DFT results

1. half-Heusler TaFeSb (F-43m): r2SCAN rise of pressure for each kelvin at fixed volume and 300 K by r2SCAN 3.57 MPa/K, absolute value of the mean linear thermal expansion at 300 K by r2SCAN 6.3 10⁻⁶/K
2. ThS2 (Fm-3m): r2SCAN rise of pressure for each kelvin at fixed volume and 300 K by r2SCAN 2.65 MPa/K
3. TiMoRe2 (Fm-3m): r2SCAN rise of pressure for each kelvin at fixed volume and 300 K by r2SCAN 4.32 MPa/K, absolute value of the mean linear thermal expansion at 300 K by r2SCAN 5.0 10⁻⁶/K
4. antifluorite Na2S: r2SCAN rise of pressure for each kelvin at fixed volume and 300 K by r2SCAN 2.25 MPa/K
5. TlSe-type KInS2 (I4/mcm): r2SCAN rise of pressure for each kelvin at fixed volume and 300 K by r2SCAN 1.87 MPa/K, thermal expansion along the least expanding axis at 300 K by r2SCAN 10.5 10⁻⁶/K
6. BeO (P42/mnm): r2SCAN rise of pressure for each kelvin at fixed volume and 300 K by r2SCAN 2.79 MPa/K
7. antifluorite Mg2C: r2SCAN rise of pressure for each kelvin at fixed volume and 300 K by r2SCAN 3.95 MPa/K
8. half-Heusler TaRuSb: r2SCAN rise of pressure for each kelvin at fixed volume and 300 K by r2SCAN 3.27 MPa/K, absolute value of the mean linear thermal expansion at 300 K by r2SCAN 5.7 10⁻⁶/K
9. SrHF (P-62m): r2SCAN rise of pressure for each kelvin at fixed volume and 300 K by r2SCAN 3.12 MPa/K